Simulation summary

yttrium zirconium boride (Y2ZrB6) (P6/mmm, hexagonal), (11-26) surface plane by DFT (r2SCAN) => surface energy 2.3 J/m2
intermetallic TiW3 (10-17) (R-3m, rhombohedral) by DFT (r2SCAN) => surface energy 3.4 J/m2